Relaxed structures from a DFT study of one H2O molecule in borosilicate glass with four B to 15 Si (modelled as Si30B8O72)

They can include metastable forms, forms that only their symmetry keeps from distorting, and reference structures, such as a clean host or a free molecule. Many lattices were held, and may come from another functional. Learned potentials proposed many of the starting structures, and made any amorphous part.

A cell of the film with one added H2O (8 B, 2 H, 73 O and 30 Si atoms), relaxed in r2SCAN+rVV10:
113
Lattice="11.4489 -0.1005 -0.371 -0.1003 11.3766 -0.0489 -0.3715 -0.049 11.5936" pbc="T T T"
O 6.839 5.463 -0.122
O 10.395 7.154 0.14
Si 2.624 10.589 0.108
O 6.947 1.957 0.363
O 0.929 5.397 0.392
Si 4.941 8.855 0.356
O 4.119 7.494 0.692
Si 10.163 8.657 0.714
O 11.275 3.345 0.829
O 4.023 10.106 0.809
B 0.981 4.14 0.928
O 6.415 8.804 0.994
O 2.167 3.543 1.195
O 8.999 4.645 1.27
Si 7.47 5.155 1.33
O 1.712 11.162 1.315
O 4.565 2.623 1.536
Si 6.182 2.48 1.681
O 8.94 8.608 1.763
Si 10.177 3.782 1.934
O 4.113 5.212 1.882
O 0.032 9.236 1.886
Si 3.503 3.722 2.067
O 6.69 3.966 2.076
O 7.368 6.543 2.134
Si 3.791 6.768 2.087
Si 7.443 8.16 2.08
O 11.039 0.248 2.326
Si 0.655 10.627 2.419
O 2.253 6.995 2.542
O 9.717 2.46 2.742
O 6.466 1.455 2.901
O 10.94 4.78 2.95
O 4.716 7.415 3.238
Si 10.554 1.268 3.472
O 6.993 8.716 3.523
O 3.144 3.561 3.644
B 10.667 5.848 3.738
O -0.039 7.081 3.92
O 1.327 10.347 3.873
Si 1.581 7.01 4.013
Si 5.51 8.488 4.135
O 4.756 9.912 4.156
Si 6.042 1.571 4.455
O 9.589 0.57 4.561
O 0.392 1.93 4.662
O 4.658 0.809 4.804
O 5.894 3.132 4.819
O 1.976 5.664 4.803
O 9.775 5.774 4.776
O 1.999 8.314 4.865
B 1.216 9.445 4.898
Si 2.847 4.332 5.043
B 4.315 10.866 5.018
O 7.177 0.965 5.416
O 5.678 7.87 5.594
Si 8.72 1.101 5.819
O 4.194 4.798 5.803
O 0.348 9.654 5.942
O 2.085 3.328 6.038
Si 1.185 2 6.073
Si 5.551 3.992 6.134
O 9.156 2.62 6.238
O 3.69 10.501 6.185
O 2.124 0.736 6.325
Si 10.273 5.834 6.323
O 6.72 5.065 6.398
O 11.052 4.462 6.672
Si 11.13 8.704 6.793
O -0.212 7.208 6.904
B 2.827 11.251 6.94
O 9.571 9.087 6.962
O 6.955 9.754 6.97
O 8.962 0.199 7.127
Si 6.069 8.4 7.051
Si 10.421 3.059 7.177
O 0.149 2.062 7.333
O 9.041 5.837 7.342
O 5.372 3.004 7.406
Si 7.47 5.813 7.607
Si 8.438 10.094 7.558
O 7.026 7.337 7.785
O 4.69 8.454 7.865
O 2.727 11.045 8.297
O 0.49 9.144 8.535
O 9.985 3.059 8.726
Si 5.251 2.501 8.939
O 7.134 5.054 8.989
H 10.947 0.878 9.053
O 3.956 1.578 9.096
O 8.356 10.024 9.148
O 2.598 7.644 9.222
Si 4.201 7.801 9.244
H -0.065 10.907 9.346
B 3.171 0.502 9.38
O 6.597 1.684 9.353
O 4.878 6.359 9.537
O 10.975 0.057 9.564
Si 1.207 8.287 9.726
B 9.456 3.697 9.831
O 5.069 3.777 9.93
Si 5.868 5.179 10.007
O 9.873 4.965 10.148
O 0.19 7.084 10.09
O 4.697 8.872 10.349
B 8.776 10.531 10.349
O 8.54 3.012 10.584
O 2.73 0.286 10.651
Si 7.556 1.714 10.672
Si 10.857 6.072 10.803
O 8.406 0.364 10.852
O 1.494 9.29 10.969
O 9.458 9.685 11.175

A cell of the film with one added H2O (8 B, 2 H, 73 O and 30 Si atoms), relaxed in r2SCAN+rVV10:
113
Lattice="11.4489 -0.1005 -0.371 -0.1003 11.3766 -0.0489 -0.3715 -0.049 11.5936" pbc="T T T"
O 6.873 5.496 -0.128
O 10.426 7.17 0.123
Si 2.563 10.604 0.069
O 0.914 5.319 0.327
Si 4.914 8.89 0.314
O 6.93 1.958 0.397
B 0.991 3.93 0.631
O 11.192 3.252 0.662
O 4.054 7.569 0.694
Si 10.184 8.667 0.692
O 4.017 10.191 0.689
O 6.378 8.826 0.974
O 9.013 4.623 1.268
Si 7.501 5.169 1.325
O 1.671 11.163 1.297
O 2.085 3.491 1.382
O 4.549 2.655 1.565
Si 6.165 2.517 1.708
O 8.913 8.66 1.679
O 4.054 5.237 1.813
Si 10.242 3.76 1.854
O 0.025 9.238 1.911
Si 7.435 8.184 2.037
Si 3.469 3.749 2.107
O 6.678 4.008 2.071
O 7.407 6.569 2.112
Si 3.763 6.789 2.071
O 11.036 0.244 2.37
Si 0.648 10.629 2.442
O 2.247 7.037 2.574
O 9.781 2.491 2.758
O 11.044 4.777 2.823
O 6.475 1.503 2.934
O 4.741 7.39 3.211
Si 10.582 1.294 3.506
O 6.998 8.738 3.486
O 3.24 3.622 3.711
B 10.737 5.761 3.701
O -0.049 7.056 3.939
O 1.359 10.348 3.873
Si 1.571 7.019 4.04
Si 5.52 8.478 4.102
O 4.74 9.889 4.124
Si 6.047 1.597 4.488
O 9.599 0.633 4.605
O 0.437 1.907 4.703
O 4.691 0.78 4.817
O 9.89 5.569 4.763
O 1.972 5.681 4.841
O 5.835 3.147 4.856
O 1.977 8.321 4.903
B 1.201 9.454 4.905
B 4.332 10.839 5.008
Si 2.864 4.367 5.094
O 7.196 1.042 5.464
O 5.714 7.872 5.563
Si 8.739 1.137 5.877
O 4.183 4.849 5.897
O 0.293 9.669 5.909
Si 1.233 1.993 6.11
O 2.109 3.334 6.066
Si 5.527 4.006 6.178
O 3.718 10.465 6.179
Si 10.315 5.776 6.32
O 2.189 0.739 6.365
O 9.198 2.628 6.371
O 6.722 5.052 6.403
O 11.114 4.454 6.806
Si 11.108 8.695 6.768
O -0.237 7.202 6.851
Si 6.069 8.383 7.034
O 9.542 9.064 6.953
O 6.929 9.759 6.995
B 2.89 11.232 6.952
O 8.961 0.186 7.156
Si 10.495 3.034 7.275
O 9.048 5.806 7.297
O 0.214 2.044 7.384
O 5.345 3.007 7.445
Si 7.485 5.809 7.594
Si 8.426 10.077 7.555
O 7.051 7.339 7.763
O 4.678 8.396 7.828
O 2.831 11.031 8.315
O 0.491 9.123 8.486
O 10.126 3.021 8.859
Si 5.197 2.513 8.975
O 7.136 5.064 8.979
O 3.843 1.669 9.165
O 2.587 7.639 9.22
Si 4.188 7.779 9.223
O 8.382 10.016 9.156
B 3.106 0.548 9.38
O 6.493 1.617 9.391
O 4.872 6.347 9.54
Si 1.181 8.282 9.692
B 9.426 3.711 9.864
O 5.092 3.784 9.976
Si 5.886 5.191 10.014
O 0.168 7.078 10.061
H 0.223 2.878 10.175
O 9.797 4.993 10.151
O 4.702 8.863 10.309
B 8.721 10.515 10.375
O 8.439 3.026 10.513
O 2.511 0.374 10.615
Si 7.492 1.711 10.677
O 8.383 0.371 10.841
O 0.983 3.088 10.759
Si 10.871 6.048 10.794
H 1.492 2.274 10.939
O 1.46 9.296 10.937
O 9.528 9.749 11.165

A cell of the film with one added H2O (8 B, 2 H, 73 O and 30 Si atoms), relaxed in r2SCAN+rVV10:
113
Lattice="11.4489 -0.1005 -0.371 -0.1003 11.3766 -0.0489 -0.3715 -0.049 11.5936" pbc="T T T"
O 6.852 5.437 -0.122
O 10.358 7.191 0.072
Si 2.606 10.589 0.094
Si 4.929 8.873 0.35
O 6.926 1.953 0.37
O 0.892 5.462 0.472
O 4.104 7.519 0.701
Si 10.17 8.672 0.695
O 11.303 3.339 0.809
O 4.018 10.134 0.789
B 0.989 4.174 0.912
O 6.405 8.822 0.986
O 2.196 3.594 1.142
O 9.033 4.666 1.289
Si 7.496 5.157 1.331
O 1.688 11.156 1.3
O 4.571 2.646 1.549
Si 6.185 2.491 1.696
O 8.931 8.637 1.721
Si 10.21 3.775 1.923
O 4.139 5.232 1.888
O 0.039 9.213 1.886
Si 3.505 3.75 2.058
O 6.72 3.969 2.084
O 7.377 6.558 2.11
Si 3.8 6.785 2.099
Si 7.444 8.174 2.059
O 11.026 0.219 2.329
Si 0.652 10.611 2.421
O 2.267 6.995 2.571
O 9.739 2.45 2.719
O 6.471 1.461 2.912
O 10.988 4.748 2.952
O 4.739 7.432 3.238
Si 10.564 1.26 3.468
O 7.017 8.725 3.511
O 3.116 3.585 3.628
B 10.699 5.802 3.754
O -0.045 7.06 3.928
O 1.339 10.335 3.866
Si 1.576 7.008 4.032
Si 5.537 8.502 4.132
O 4.787 9.928 4.149
Si 6.054 1.581 4.468
O 9.592 0.583 4.563
O 0.417 1.905 4.646
O 4.675 0.814 4.822
O 5.885 3.144 4.817
O 1.959 5.667 4.835
O 9.824 5.689 4.8
O 1.993 8.312 4.883
B 1.209 9.443 4.9
Si 2.832 4.331 5.042
B 4.335 10.868 5.02
O 7.195 0.998 5.434
O 5.712 7.885 5.591
Si 8.743 1.123 5.831
O 4.18 4.802 5.8
O 0.324 9.652 5.925
O 2.082 3.319 6.036
Si 1.19 1.981 6.073
Si 5.538 3.999 6.133
O 3.707 10.486 6.177
O 2.149 0.728 6.315
O 9.191 2.633 6.254
O 6.704 5.073 6.4
Si 10.295 5.802 6.352
O 11.089 4.456 6.769
Si 11.127 8.699 6.788
O -0.215 7.199 6.901
O 9.559 9.07 6.943
B 2.849 11.244 6.934
O 6.951 9.762 7.008
O 8.974 0.198 7.128
Si 6.078 8.398 7.059
Si 10.453 3.03 7.231
O 0.153 2.028 7.319
O 9.037 5.821 7.339
O 5.348 3.01 7.404
Si 8.453 10.093 7.547
Si 7.47 5.806 7.608
O 7.034 7.334 7.794
O 4.69 8.436 7.857
O 2.769 11.043 8.29
O 0.492 9.135 8.515
O 9.929 3.027 8.746
H 1.543 4.609 8.747
Si 5.225 2.515 8.939
O 7.119 5.044 8.986
O 3.925 1.607 9.126
O 8.431 10.027 9.146
O 2.594 7.638 9.217
Si 4.194 7.806 9.243
B 3.144 0.516 9.375
O 6.577 1.716 9.359
O 1.465 3.999 9.495
O 4.876 6.371 9.558
Si 1.196 8.292 9.71
B 9.456 3.685 9.848
H 2.364 3.904 9.843
O 5.023 3.801 9.921
Si 5.864 5.183 10.011
O 0.195 7.073 10.072
O 9.878 4.955 10.153
O 4.687 8.884 10.342
B 8.728 10.528 10.374
O 2.664 0.298 10.634
O 8.529 3.024 10.625
Si 7.535 1.74 10.678
O 8.376 0.373 10.833
Si 10.853 6.077 10.791
O 1.489 9.279 10.966
O 9.505 9.767 11.193

A cell of the film with one added H2O (8 B, 2 H, 73 O and 30 Si atoms), relaxed in r2SCAN+rVV10:
113
Lattice="11.4489 -0.1005 -0.371 -0.1003 11.3766 -0.0489 -0.3715 -0.049 11.5936" pbc="T T T"
H 11.271 1.486 -0.123
O 6.835 5.497 -0.099
O 10.304 7.156 0.094
Si 2.729 10.557 0.162
Si 5.04 8.841 0.31
O 7.039 1.994 0.365
O 0.856 5.387 0.41
O 4.204 7.497 0.665
Si 10.195 8.654 0.702
O 4.172 10.122 0.794
O 6.527 8.757 0.914
O 2.228 3.616 1.131
B 1.024 4.271 1.16
O 9.057 4.578 1.162
Si 7.543 5.157 1.31
O 4.635 2.674 1.39
O 1.836 11.103 1.404
Si 6.232 2.511 1.654
O 9.003 8.68 1.787
O 0.104 9.169 1.848
O 4.157 5.23 1.91
Si 3.571 3.721 2.004
O 0.091 3.842 2.05
O 6.76 3.983 2.093
O 7.519 6.544 2.132
Si 3.822 6.788 2.057
Si 7.515 8.165 2.063
O 11.106 0.187 2.245
Si 10.029 3.82 2.21
O 2.26 7.027 2.413
Si 0.718 10.543 2.441
O 9.665 2.298 2.628
O 6.412 1.466 2.873
O 4.711 7.443 3.229
Si 10.565 1.179 3.402
O -0.132 6.586 3.42
O 6.993 8.74 3.472
O 3.279 3.434 3.577
O 9.895 4.666 3.583
B 10.351 5.91 3.842
Si 1.431 6.816 3.784
O 1.266 10.255 3.941
Si 5.526 8.507 4.115
O 4.749 9.917 4.161
Si 6.047 1.532 4.444
O 9.631 0.426 4.486
O 0.38 1.886 4.597
O 1.988 5.52 4.558
O 4.646 0.808 4.826
O 1.588 8.065 4.784
O 5.988 3.077 4.885
Si 2.902 4.25 4.933
B 1.071 9.316 4.93
O 9.876 6.535 4.957
B 4.285 10.864 5.022
O 7.196 0.813 5.306
O 5.734 7.885 5.569
Si 8.736 1.003 5.713
O 4.22 4.76 5.726
O 2.114 3.284 5.939
Si 1.156 1.999 6.023
O 9.122 2.553 6.027
O 0.379 9.623 6.071
Si 5.572 3.976 6.15
O 3.619 10.484 6.157
O 2.057 0.729 6.37
O 10.906 4.527 6.41
O 6.736 5.056 6.437
Si 10.297 6.022 6.439
B 2.79 11.248 6.946
Si 10.322 3.118 6.985
Si 6.066 8.393 7.048
O 9.594 9.051 7.045
O 6.961 9.744 7.015
O 8.981 0.167 7.069
O 0.102 2.173 7.242
O -0.076 7.224 7.284
Si -0.265 8.838 7.349
O 5.336 3.026 7.445
O 9.048 5.915 7.43
Si 7.474 5.82 7.647
Si 8.456 10.088 7.564
O 6.986 7.332 7.819
O 4.658 8.428 7.817
O 2.776 11.055 8.308
O 9.767 3.219 8.479
O 0.5 9.277 8.705
Si 5.254 2.509 8.976
O 7.133 5.058 9.025
O 3.965 1.584 9.178
O 2.595 7.677 9.232
Si 4.197 7.798 9.219
O 8.401 10.078 9.162
B 3.178 0.5 9.406
O 6.61 1.689 9.361
O 4.858 6.351 9.535
B 9.453 3.731 9.706
Si 1.229 8.324 9.806
O 5.083 3.776 9.978
Si 5.861 5.191 10.03
O 9.904 4.974 10.073
O 0.216 7.125 10.172
O 4.75 8.871 10.302
B 8.756 10.534 10.389
O 8.621 3.002 10.521
O 2.695 0.271 10.676
Si 7.608 1.75 10.65
Si 10.829 6.072 10.801
O 8.462 0.392 10.873
O 1.596 9.239 11.092
O -0.105 2.089 11.18
O 9.528 9.736 11.183
H 0.835 1.867 11.26

A cell of the film with one added H2O (8 B, 2 H, 73 O and 30 Si atoms), relaxed in r2SCAN+rVV10:
113
Lattice="11.4489 -0.1005 -0.371 -0.1003 11.3766 -0.0489 -0.3715 -0.049 11.5936" pbc="T T T"
O 9.657 9.744 -0.297
O 6.762 5.47 -0.114
O 10.422 7.175 0.098
Si 2.591 10.54 0.103
Si 4.928 8.829 0.343
O 6.849 1.93 0.375
O 0.884 5.354 0.365
O 4.099 7.477 0.696
O 11.133 3.359 0.809
Si 10.11 8.615 0.765
O 4.007 10.084 0.786
B 0.87 4.117 0.943
O 6.409 8.782 0.961
H 8.526 -0.001 1.259
O 2.021 3.496 1.288
O 8.875 4.651 1.33
O 1.692 11.123 1.311
Si 7.345 5.16 1.359
O 4.436 2.62 1.492
Si 6.043 2.483 1.66
O 8.932 8.352 1.814
O 3.976 5.206 1.889
O -0.047 9.271 1.916
Si 10.075 3.789 1.956
Si 3.394 3.709 2.089
O 6.551 3.955 2.068
Si 3.71 6.775 2.088
Si 7.383 8.135 2.098
O 8.205 11.02 2.083
O 7.171 6.521 2.182
O 11.09 0.327 2.326
H 7.549 0.17 2.433
Si 0.633 10.64 2.438
O 2.168 7.047 2.51
O 9.647 2.464 2.78
O 6.309 1.46 2.896
O 10.877 4.797 2.93
O 4.616 7.411 3.264
Si 10.532 1.286 3.49
O 6.912 8.718 3.519
O 3.129 3.521 3.68
B 10.612 5.848 3.746
O -0.097 7.084 3.937
O 1.307 10.343 3.884
Si 1.524 7.019 3.997
Si 5.436 8.486 4.136
O 4.694 9.919 4.153
Si 5.983 1.574 4.483
O 9.643 0.568 4.63
O 0.362 2.002 4.666
O 1.944 5.658 4.745
O 5.857 3.131 4.849
O 9.732 5.749 4.791
O 4.622 0.8 4.878
O 1.955 8.302 4.873
B 1.189 9.443 4.912
B 4.243 10.852 5.032
Si 2.81 4.338 5.05
O 7.185 0.957 5.344
O 5.639 7.884 5.598
Si 8.707 1.108 5.829
O 4.156 4.825 5.801
O 0.326 9.662 5.954
Si 1.137 2.04 6.089
O 2.047 3.366 6.074
Si 5.499 4.006 6.151
O 3.57 10.466 6.16
O 2.083 0.776 6.327
O 9.106 2.631 6.26
Si 10.227 5.836 6.339
O 6.677 5.066 6.418
O 10.999 4.47 6.718
Si 11.089 8.713 6.795
O -0.265 7.217 6.893
O 9.521 9.101 6.928
B 2.748 11.252 6.929
O 6.903 9.762 7.018
Si 6.021 8.402 7.059
O 8.887 0.218 7.159
Si 10.371 3.058 7.211
O 0.103 2.078 7.345
O 5.29 3.017 7.418
O 8.992 5.861 7.357
Si 7.424 5.818 7.624
Si 8.405 10.096 7.554
O 6.97 7.34 7.802
O 4.633 8.458 7.854
O 2.679 11.039 8.284
O 0.423 9.134 8.545
O 9.894 3.068 8.746
Si 5.152 2.505 8.944
O 7.083 5.052 9.003
O 3.849 1.597 9.114
O 2.551 7.649 9.205
Si 4.149 7.792 9.228
O 8.414 10.006 9.156
B 3.087 0.494 9.373
O 6.491 1.667 9.352
O 4.817 6.344 9.511
Si 1.151 8.272 9.71
B 9.37 3.696 9.845
O 5.011 3.773 9.949
Si 5.808 5.179 10.01
O 0.168 7.026 10.041
O 9.783 4.962 10.178
O 4.672 8.846 10.336
B 8.622 10.478 10.408
O 2.646 0.25 10.64
O 8.441 3.004 10.596
Si 7.446 1.724 10.664
Si 10.827 6.049 10.773
O 8.284 0.348 10.855
O 1.442 9.24 10.986

A cell of the film with one added H2O (8 B, 2 H, 73 O and 30 Si atoms), relaxed in r2SCAN+rVV10:
113
Lattice="11.4489 -0.1005 -0.371 -0.1003 11.3766 -0.0489 -0.3715 -0.049 11.5936" pbc="T T T"
Si 2.635 10.634 -0.094
O 6.66 5.454 -0.029
O 10.339 7.119 -0.017
O 4.224 10.34 0.035
Si 5.094 8.978 0.198
O 1.041 5.596 0.322
O 7.088 2.172 0.469
Si 10.122 8.616 0.568
O 11.35 3.592 0.777
B 1.069 4.372 0.924
O 4.179 7.856 0.917
O 6.558 9.049 0.883
O 8.967 4.816 1.178
O 2.235 3.788 1.278
Si 7.428 5.282 1.381
O 1.985 10.947 1.371
O 4.647 2.898 1.452
O 0.034 9.254 1.606
Si 6.228 2.654 1.741
O 9.005 8.62 1.732
Si 10.148 3.914 1.806
O 4.204 5.477 1.92
O 11.161 0.311 1.999
Si 7.456 8.332 2.032
Si 3.613 3.978 2.075
O 7.284 6.714 2.102
O 6.784 4.086 2.268
Si 3.887 7.023 2.253
Si 0.678 10.566 2.276
O 9.683 2.476 2.386
H 5.269 10.985 2.429
O 4.675 10.234 2.589
H 3.784 10.616 2.57
O 2.328 7.182 2.668
O 6.295 1.507 2.892
O 10.802 4.793 2.988
Si 10.562 1.316 3.118
O 4.757 7.525 3.519
O 7.002 8.942 3.457
O 3.346 3.72 3.655
B 10.62 5.895 3.751
O 1.1 10.251 3.798
O 0.018 7.054 3.941
Si 1.632 7.078 4.123
O 9.591 0.577 4.17
O 0.336 2.052 4.349
Si 5.73 8.496 4.364
Si 6.02 1.482 4.493
O 9.691 5.911 4.762
O 4.696 0.644 4.872
O 2.128 5.752 4.881
B 1.013 9.443 4.897
O 5.923 3.002 5.001
O 1.916 8.403 5.011
Si 2.923 4.366 5.083
O 7.229 0.747 5.239
O 4.994 9.684 5.162
Si 8.793 0.951 5.526
B 4.437 10.851 5.532
O 6.33 7.648 5.614
Si 1.083 2.014 5.784
O 2 0.689 5.893
O 2.019 3.313 5.882
O 0.056 9.612 5.858
O 4.207 4.659 6.015
O 9.09 2.471 6.054
Si 5.547 3.821 6.337
Si 10.225 5.801 6.296
O 10.96 4.373 6.468
O 9.181 -0.073 6.684
O 6.704 4.883 6.66
O 3.715 10.866 6.7
O -0.205 7.125 6.917
B 2.718 0.262 6.974
Si 10.344 2.962 6.986
O 0.072 1.996 7.053
Si 6.275 8.227 7.123
Si -0.297 8.725 7.186
O 7.061 9.642 7.239
O 9.64 8.908 7.316
O 9.055 5.736 7.381
O 5.332 2.755 7.549
Si 8.58 10.106 7.573
O 4.766 8.185 7.715
Si 7.519 5.672 7.797
O 7.097 7.196 8.054
O 2.292 0.553 8.232
O 0.776 9.101 8.334
O 9.896 3.017 8.534
Si 5.352 2.295 9.105
Si 4.317 7.567 9.144
O 8.602 10.69 9.061
O 7.241 4.9 9.195
O 2.712 7.567 9.265
B 2.923 0.767 9.418
O 4.838 6.048 9.37
O 4.191 1.252 9.454
O 6.786 1.634 9.484
Si 1.307 8.271 9.62
B 9.583 3.628 9.728
O 0.191 7.145 9.949
O 10.069 4.884 10.01
O 5.122 3.59 10.051
Si 5.862 5.021 10.069
O 5.019 8.472 10.274
B 8.737 10.641 10.404
O 2.239 0.488 10.575
O 8.811 2.925 10.628
Si 10.908 6.103 10.668
Si 7.703 1.75 10.823
O 1.506 9.3 10.854
O 9.306 9.542 10.963
O 8.414 0.336 11.197
